Calculated properties

Ho2CdGe2 (310) surface (No. 127) by DFT-r2SCAN => surface energy per unit area 1.2 J m-2
linzhiite (iron disilicide), (110) face by DFT-r2SCAN => surface energy per unit area 1.8 J m-2
Ti2TaTl (100) surface (No. 63) by DFT-r2SCAN => surface energy per unit area 1.8 J m-2
Ho2MgGe2 (100) surface (No. 127) by DFT-r2SCAN => surface energy per unit area 1.3 J m-2
vacancy-ordered double perovskite rubidium hexabromopalladate (331) surface by r2SCAN+rVV10 => surface energy per unit area 0.2 J m-2
Mg5Au4Ge (010) surface (No. 12) by DFT-r2SCAN => surface energy per unit area 0.8 J m-2
Y2Ni15Cu2 (02-21) surface (No. 166) by DFT-r2SCAN => surface energy per unit area 2.2 J m-2
Cu5Sn7 (001) surface (No. 107) by DFT-r2SCAN => surface energy per unit area 0.5 J m-2
C2SO4F4 (P21/c), (30-2) surface by r2SCAN+rVV10 => surface energy per unit area 0.1 J m-2
Mn4FeGe3 (2-1-12) surface (No. 162) by DFT-r2SCAN => surface energy per unit area 1.3 J m-2
Zr2Ni3Si (11-23) surface (No. 194), non-spin-polarized by DFT-PBEsol => surface energy per unit area 2.3 J m-2
Mo3Se4 (R-3), (2-1-13) surface by RPBE => surface energy per unit area 0.2 J m-2
SrZn2As2 (101) surface (No. 62) by DFT-r2SCAN (remark: perhaps lowered by a distortion) => surface energy per unit area 0.7 J m-2
CaLaAlO4 (100) surface (No. 107) by DFT-r2SCAN => surface energy per unit area 1.4 J m-2
Nb3Cr3N (331) surface (No. 227) by DFT-r2SCAN => surface energy per unit area 2.6 J m-2
Ag2CuAsO4 (112) surface (No. 1) by DFT-r2SCAN => surface energy per unit area 0.5 J m-2
chalcopyrite magnesium silicon arsenide (102) surface (No. 122) by r2SCAN+rVV10 => surface energy per unit area 0.9 J m-2
Mn5Fe5Ga2 (31-3) surface (No. 12) by DFT-r2SCAN => surface energy per unit area 1.8 J m-2
MgBe4Te5 (11-21) surface (No. 156) by r2SCAN+rVV10 => surface energy per unit area 0.5 J m-2
Ga4SbAs3 (P-43m), (110) surface by r2SCAN+rVV10 => surface energy per unit area 0.8 J m-2
cubic perovskite SrNbO3 (Pm-3m), (310) surface by r2SCAN+rVV10 => surface energy per unit area 1.6 J m-2
Sc2N (0001) surface (No. 164) by DFT-r2SCAN => surface energy per unit area 1.3 J m-2
SrCuF4 (I4/mcm), (001) surface by r2SCAN+U+rVV10 => surface energy per unit area 0.7 J m-2
Sc16MgAl47 (213) surface (No. 139) by DFT-r2SCAN => surface energy per unit area 1.6 J m-2